Calculated properties

Co at the Ir(111)/bcc Ta(110) coincidence interface (most open Ir site substituted, 1 solute/0.77 nm², supercell of 6:5 surface cells, relative rotation 19.5°, strain in Ta 0.8% and -1.3%) was studied in r2SCAN meta-GGA (remark: not checked against measurements; an idealized interface, with no sites tried inside the Ta), where its segregation energy from a substitutional site in bulk Ir (negative if bound) equals 0.31 eV.

Within DD-PBE0 on HSE06 geometries, V_N-Sc_Al in wurtzite AlN (charge +2, spin 1/2, about Cs symmetry, nucleus: Al with 3 N at 1.82 to 1.84 Å, 3.25 Å from the atom with the most spin, mean of 2 alike) is found to have a quadrupole coupling eQVzz/h of ²⁷Al of 23.8 MHz and a net spin on the atom (in its Voronoi cell) of 0.210 electrons.

the Ru(0001)/w-Al₀.₆₇Sc₀.₃₃N(0001)/Ru(0001) junction in short circuit (8 cation planes thick, ordered alloy with zigzag chains of the rarer cation, hcp Ru strained to fit the film, abrupt single-domain model, with 1/3 N added for each outermost cation at its top interface, polarized away from the top interface) was studied in RPBE on r2SCAN+rVV10 geometries (remark: not checked against measurements), where its shift of the top interface's electron barrier from the stoichiometric interface's equals 0.50 eV.

Within r2SCAN meta-GGA, a complex of hydrogen with silicon-site nitrogen close to where HfO₂ meets (001)-oriented Si (1.8 Å inside the Si from interface 1, where its top (001) surface meets HfO₂) (remark: one site in one model; includes a wider rearrangement of the stack; its rebonding leaves an atom further out short of a bond; its depth differs with its charge; not checked against measurements) is found to have a binding energy (positive if bound) relative to a free H atom (charge -2 before and after) of 4.07 eV.

the reaction HCOOH* → HCOO* + H* on Mo(110) precovered with 3.6 PF3 per nm² (1.12 nm² cell) was studied in RPBE//rev-vdW-DF2 (remark: any barrier to entering the layer is left out), where its energy of the transition state relative to the gas-phase reactant equals -0.07 eV.

near-interface N vacancy in Si₃N₄/GaN(11̄00) (3-coordinated site (all Si) in amorphous Si₃N₄, 3.5 Å away from interface 2) was studied in HSE06 hybrid DFT (remark: one site in one model), where its net spin moment (charge state 0) equals 1 μB, its shortest distance across the vacancy, Si-Si (charge state 0) equals 2.60 Å and its largest Hirshfeld spin of one atom, on Si (charge state 0) equals 0.35 μB.

Within r2SCAN+rVV10, OH on the hydrogen-terminated diamond (111) surface (one H per top-layer C atom) (coverage 1.14 per nm², reacted: OH2 (with H from the surface, unbound)) is found to have a shortest bond from adsorbate O to surface H of 0.98 Å.

V_Ti-mediated Nb_Ti diffusion in hexagonal close-packed Ti (path: the lowest for long-range travel within one plane) was studied in RPBE (remark: a rival form or path lies close; the same calculation in PBEsol missed its lab check), where its lowest principal value of the saddle's elastic dipole less the ground state's orientation average (positive if it expands the crystal) equals -6.8 eV, its middle principal value of the saddle's elastic dipole less the ground state's orientation average (positive if it expands the crystal) equals -1.8 eV and its highest principal value of the saddle's elastic dipole less the ground state's orientation average (positive if it expands the crystal) equals 6.1 eV.

the aqueous cleavage of the Si-H bond of SiH(NH2)2-H (a cluster model of hydrogen-rich nitride or polysilazane) by F⁻ (explicit solvation by 3 further H2O, 1 mol dm⁻³ etchant, by an associative mechanism) was studied in PBE0-D3(BJ)/SMD//B3LYP-D4 (remark: this method missed its lab check), where its Gibbs energy barrier at 25 °C (largest rise from the reactants or any minimum reached first) equals 79.6 kJ/mol and its log10 of the Eyring rate per bond in s⁻¹ (25 °C, 1 mol/L of etchant) equals -1.2.

gaseous CHF2CN (name: difluoroacetonitrile) was studied in binary-encounter-Bethe (BEB) theory on G0W0 levels//ωB97X-D3(BJ) (remark: this method missed its lab check), where its peak total electron-impact ionization cross section equals 7.13 Å².

Within r2SCAN+rVV10, the etch step (*Ge)2GeI2 → the surface without it + GeI2(g) (GeI2 leaving; once the site has reacted with 1 HI) on Ge(111) with one H on each top Ge atom (surface unit cell of 1.25 nm²) (remark: this method missed its lab check on barriers; the product is barely a minimum; the saddle may be that of another motion) is found to have a reverse barrier (from the adsorbed products) of 0.00 eV.

Within r2SCAN+rVV10//rev-vdW-DF2, the reaction Al(MeCp)(CH3)2* → Al(MeCp)(CH3)* + CH3* on Al-terminated D023-ZrAl3(110) (remark: the same calculation in rev-vdW-DF2 missed its lab check; no saddle was found on the path; the top lies below the separated reactants or products) is found to have an energy of the proposed path's top above the adsorbed reactant of 0.00 eV and an energy of the proposed path's top relative to the gas-phase reactant of -1.68 eV.

Within PBE0-D3(BJ) on r2SCAN+rVV10 geometries, the reaction Sn-O + H2O → Sn-OH + H-O of one molecule with one Sn-O bond in SnO₂ glass (lowest located in a site search for this bond type) (remark: barely checked against measurements; a learned potential made the glass; probably about 0.2 eV too low, to judge by coupled cluster on molecules; the search is unsure in glasses with a metal; the molecule may have easier ways to react; the attacked bond doesn't fully break) is found to have a transition-state energy (relative to the free gas and the empty glass) of -0.78 eV.

Within rev-vdW-DF2, the Si-terminated Mo₅Si₃(110) surface reaction Cp → cyclo[CCHCHCHCH] + H (all species adsorbed) (remark: not checked against measurements) is found to have a reaction energy (each species adsorbed separately) of -0.32 eV.

Within harmonic transition-state theory on r2SCAN+rVV10//rev-vdW-DF2, the reaction Si3H8* → SiH3SiH2* + SiH3* on Si-terminated CoSi2(111) precovered with 6.3 CH2CHCH2 per nm² (1.12 nm² cell) (remark: the same calculation in rev-vdW-DF2 missed its lab check on clean surfaces' barriers; the surface itself rearranges; the search may have missed a lower arrangement of the layer; no saddle, and the path may rise further) is found to have a log10 of the forward rate constant in s⁻¹ (200 °C) of -16.3, a log10 of the forward rate constant in s⁻¹ (300 °C) of -10.9, a log10 of the forward rate constant in s⁻¹ (400 °C) of -7.2 and a log10 of the reaction probability per collision from the gas (300 °C, if the layer doesn't block it) of -23.6.

An O atom (bonded to 3 In and 1 Ga; 2.66 Å from the defect) at an O vacancy (charge +2; the missing O was bonded to 2 In and 2 Ga; nearest metals Ga at 2.4 Å, In at 2.5 Å, Ga at 2.6 Å, In at 2.9 Å and In at 3.6 Å) in amorphous 2:3:1 indium-gallium-zinc oxide was studied in HSE06 on r2SCAN geometries (remark: such values missed their lab check; a learned potential made the glass), where its quadrupole coupling C_Q of ¹⁷O equals -1.90 MHz.

Within LAK on r2SCAN geometries, an O atom (bonded to 4 Zn at 1.94 to 2.06 Å) (the higher in coupling of 2 such) in a-Ga-Zn-O (cation ratio Ga:Zn = 1:5) (melt-quench model no. 4, without defects) (remark: such values missed their lab check; a learned potential made the glass) is found to have a quadrupole coupling C_Q of ¹⁷O of 2.90 MHz.

Within LC-ωPBE-D3(BJ)/SMD//B3LYP-D4, the aqueous cleavage of the Si-N bond of Si(OH)3-NHSi(OH)3 (a cluster model of silicon nitride) by F⁻ with NH4⁺ (3 further explicit waters, etchant at 1 mol/L, its parts already together, associative path) (remark: this method missed its lab check; the change with temperature is unreliable; ωB97M-V's Si-N barriers are far below those from measured etch rates) is found to have a log10 of the Eyring rate per bond in s⁻¹ (80 °C, 1 mol/L of preassociated etchant) of 5.2.

The band of the Ge-H stretch of GeH bonded to Ge and two Si (one mode per cell) at the reacting site before the step Br* + H* → HBr(g) (at two bonded surface atoms (Ge-Br and Ge-H)) on otherwise H-covered Si(110) (1.3 nm² cell) was studied in rev-vdW-DF2 (remark: not checked against measurements), where its infrared intensity (per cell, field normal to the surface) equals 10 km/mol.

A C atom (in C7H9Ru; bonded to H, 2 C and Ru; one of 4 alike) of the adsorbed product of the step Ru(EtCp)2 → Ru(EtCp)* + EtCp* on Ir(111)-(2×2)-O (θ = 1/4, fcc sites) (0.98 nm⁻² coverage) was studied in r2SCAN ΔSCF on r2SCAN+rVV10 geometries (remark: not checked against measurements; the product may have lower forms), where its core-level C 1s binding-energy shift (relative to C bonded to H, 2 C and Ru in gaseous Ru(EtCp)2, the lower in binding energy of 2 such, after adding the adsorbate-free surface's work function) equals 0.29 eV, its initial-state part of the C 1s shift (relative to C bonded to H, 2 C and Ru in gaseous Ru(EtCp)2, the lower in binding energy of 2 such, after adding the adsorbate-free surface's work function) equals 2.30 eV and its final-state (screening) part of the C 1s shift (relative to C bonded to H, 2 C and Ru in gaseous Ru(EtCp)2, the lower in binding energy of 2 such, after adding the adsorbate-free surface's work function) equals -2.01 eV.

Within PBE0-D3(BJ)/SMD//B3LYP-D4 with no outer waters, the formation of [Fe(C₉H₆NO)(H₂O)₄]²⁺ and 2 H₂O from [Fe(H₂O)₆]³⁺ and C₉H₆NO⁻ in aqueous solution (ligand, in any protonation state: 8-hydroxyquinolinate) (remark: the same calculation in ωB97M-V/SMD missed its lab check; the method's mean absolute error on like measurements is 10.0 log units; a ligand is largely a radical, so the oxidation state is only formal) is found to have a log10 of the binding constant at 25 °C of 32.5.

Within ωB97M-V//ωB97X-D3(BJ), gaseous Se(NEt2) (name: (diethylamido)selenium) (remark: not checked against measurements) is found to have an adiabatic ionization energy of 7.52 eV.

The band of the O-H stretch of hydrogen-bonded OH bonded to Ga and In (the lower in wavenumber of 2 such; one mode per cell) at the reacting site before the step O-H* + O-SiH2(NEt2)* → (O)2SiH2* + HNEt2 (earlier: SiH2(NEt2)2 binds at O-H and loses NEt2 as HNEt2) on a-InGaZnO₄ (6.9 OH/nm²) (1.2 nm² supercell) was studied in r2SCAN+rVV10 (remark: not checked against measurements; one small patch, and a learned potential made the glass), where its infrared intensity (per cell, field normal to the surface) equals 230 km/mol.

A Si atom (bonded to 1 H at 1.65 Å, 3 Si at 2.32 to 2.34 Å and 1 Ge at 2.58 Å; bonded to the added H; 6.6 Å into the Si0.5Ge0.5 from the interface) at interstitial H (charge -1; 7.5 Å into the Si0.5Ge0.5 from the interface) in a stack of pseudomorphic Si0.5Ge0.5 on Si(001) was studied in r2SCAN ΔSCF on HSE06 geometries (remark: atoms' shifts narrowly missed their lab check; one small model of the interface; the frozen core made Si's shifts 12% too large in test molecules), where its core-level Si 2p binding-energy shift (relative to the same atom without the defect) equals -0.43 eV.

Within HSE06 hybrid DFT, Oᵢ-Cl_O in alpha-Al₂O₃ (space group R3̄c) (charge 0, spin 1/2, about C1 symmetry, nucleus: Al with 7 O at 1.86 to 2.17 Å, 1.86 Å from the atom with the most spin) (remark: this charge is never the stable one; the isotropic part lacks core polarization) is found to have an isotropic ²⁷Al hyperfine coupling a of -32.8 MHz and an axial ²⁷Al hyperfine coupling b (A∥ = a + 2b) of 0.80 MHz.

A free-standing 1.08 nm thick (0001) film of Os (space group P63/mmc) (5 atomic layers, with 7.7 Cl atoms/nm² adsorbed in an ordered layer on the top face, 300 K, current along [1-100]) was studied in PBEsol + non-self-consistent spin-orbit coupling on rescaled r2SCAN geometries (remark: not checked against measurements; the adsorbed atoms are so close that they probably repel and overlap), where its ballistic conductance per width (Fermi level shifted by -0.2 eV) equals 15.5 G₀/nm, its ballistic conductance per width (Fermi level shifted by -0.1 eV) equals 15.7 G₀/nm, its ballistic conductance per width (Fermi level shifted by +0.1 eV) equals 16.8 G₀/nm and its ballistic conductance per width (Fermi level shifted by +0.2 eV) equals 17.6 G₀/nm.

The band of the antisymmetric C-H stretch of CH3 bonded to O (4 modes per cell) at the reacting site after the step O-Hf(OMe)3* + H2S → O-Hf(OMe)2(SH)* + MeOH (earlier: Hf(OMe)4 monomer binds at O-H and loses OMe as MeOH) on α-cristobalite SiO₂(101) surface with 4.9 single silanol groups per nm² (1.6 nm² supercell) was studied in rev-vdW-DF2 (remark: such values missed their lab check in r2SCAN+rVV10; the product may have lower forms), where its harmonic wavenumber (intensity-weighted mean) equals 2980 cm-1.

The recoil ejection of N from the surface of initially bare cubic TaN(100), then modified (added O: 5.2 per nm²) (outward normal impulse on the nitrogen atom, bound to the surface via 3 tantalum neighbors and recessed 0.81 Å from the highest atom, recoil energy 10.39 eV, one trajectory in a 0.77 nm² cell at 0 K) was studied in r2SCAN molecular dynamics, where its kinetic energy of the N along the normal (at 57.82 fs) equals 0.86 eV and its kinetic energy of the N along the normal (at 73.14 fs) equals 0.75 eV.

Hf_Y-Ca_Y in cubic Y₂O₃ (charge +1, spin 1/2, on the Y site with 6 O at a mean 2.28 Å and the Y site with 6 O at a mean 2.28 Å, about C1 symmetry, nucleus: Hf with 6 O at 2.06 to 2.21 Å, part of the defect, 5.6 Å from the atom with the most spin) was studied in HSE06 hybrid DFT (remark: the isotropic part lacks core polarization), where its principal ¹⁷⁷Hf hyperfine value (smallest in size) equals -0.06 MHz, its principal ¹⁷⁷Hf hyperfine value (middle in size) equals -0.10 MHz and its principal ¹⁷⁷Hf hyperfine value (largest in size) equals -0.10 MHz.

Within TASK, Sn on Zn's site near the interface of amorphous Al2O3 on amorphous InGaZn4O7 (1.4 Å into the amorphous InGaZn4O7 from interface 2, at a site bonded to 4 O) (remark: one site in one model; includes a wider rearrangement of the stack; not converged with the cell's size; the same calculation in HSE06 missed its lab check) is found to have an effective correlation energy U (charge +1) of -0.93 eV.

interstitial O near the interface of monoclinic ZrO2(001) on amorphous SiO2 (4.1 Å into the amorphous SiO2 from interface 1, bonded to 2 Si at charge 0, bonded to 2 Si at charge -2) was studied in r2SCAN meta-GGA (remark: one site in one model; a metastable level in HSE06; the defect moves or rebonds away from this site; the same calculation in HSE06 missed its lab check), where its transition level above valence band of monoclinic ZrO2 (0/-1) equals 2.66 eV.

the reaction SiH2CH3* → SiHCH3* + H* on Si/Ti-terminated Ti5Si3(0001) was studied in RPBE//rev-vdW-DF2 (remark: not checked against measurements; the program warned about an electronic state), where its reaction energy (each species adsorbed separately) equals -0.44 eV.